Calculated properties

Calculations on Pd₃Cd₃Sb₂ (space group Pm) with AM05 (remark: doubtful: it includes the strain energy of another functional's geometry) yield a formation energy of -0.26 eV per atom.